Task: estimate the diffusion Monte Carlo on cohesion (with LDA's fixed nodes, against r²SCAN) result for Be2(BO3)F (R32).
Answer: DMC correction to the cohesive energy -0.11 eV per atom

Q: What does diffusion Monte Carlo on cohesion (with LDA's fixed nodes, against r²SCAN+rVV10) give for calcium carbide-II?
A: The DMC correction to the cohesive energy is -0.14 eV per atom.

Q: What does diffusion Monte Carlo on cohesion (with LDA's fixed nodes, against r²SCAN) give for the scandium aluminum oxide Sc$_{3}$AlO$_{6}$ (R$\bar{3}$, No. 148)?
A: The DMC correction to the cohesive energy is -0.08 eV per atom.

Task: estimate the diffusion Monte Carlo on cohesion (with LDA's fixed nodes, against r²SCAN) result for Ba$_{2}$Sr(BO$_{3}$)$_{2}$ (C2/m, No. 12).
Answer: DMC correction to the cohesive energy -0.10 eV per atom

Task: estimate the diffusion Monte Carlo on cohesion (with LDA's fixed nodes, against r²SCAN) result for SiTe$_{2}$ (silicon ditelluride) (I$\bar{4}$2d, No. 122).
Answer: DMC correction to the cohesive energy 0.10 eV per atom

Q: What does diffusion Monte Carlo on cohesion (with LDA's fixed nodes, against r²SCAN) give for Na$_{2}$CN$_{2}$ (disodium cyanamide) (C2/m, No. 12)?
A: The DMC correction to the cohesive energy is -0.01 eV per atom.

Task: estimate the diffusion Monte Carlo on cohesion (with LDA's fixed nodes, against r²SCAN+rVV10) result for B$_{2}$As (C2/m, No. 12).
Answer: DMC correction to the cohesive energy -0.22 eV per atom

Q: What does diffusion Monte Carlo on cohesion (with LDA's fixed nodes, against r²SCAN+rVV10) give for rutile magnesium fluoride?
A: The DMC correction to the cohesive energy is -0.10 eV per atom.

Task: estimate the diffusion Monte Carlo on cohesion (with LDA's fixed nodes, against r²SCAN) result for KClF$_{4}$ (potassium tetrafluorochlorate) (I4/mcm, No. 140).
Answer: DMC correction to the cohesive energy -0.21 eV per atom

Task: estimate the diffusion Monte Carlo on cohesion (with LDA's fixed nodes, against r²SCAN+rVV10) result for B$_{2}$O$_{2}$S (R32, No. 155).
Answer: DMC correction to the cohesive energy -0.10 eV per atom

Task: estimate the diffusion Monte Carlo on cohesion (with LDA's fixed nodes, against r²SCAN) result for B1 strontium telluride.
Answer: DMC correction to the cohesive energy 0.01 eV per atom

Task: estimate the diffusion Monte Carlo on cohesion (with LDA's fixed nodes, against r²SCAN+rVV10) result for SrY2Te4 (C2/m).
Answer: DMC correction to the cohesive energy 0.03 eV per atom